Calculated properties

| formula | symmetry | system | functional | median mean free path Λ of thermal energy carriers [nm] | median velocity of the phonons responsible for heat conduction [km/s] | median relaxation time τ of the heat carriers [ps] |
|---|---|---|---|---|---|---|
| cadmium zinc sulfide CdZn$_2$S$_3$ | #9 | at 600 K | r2SCAN | 98 | 2.5 | 36 |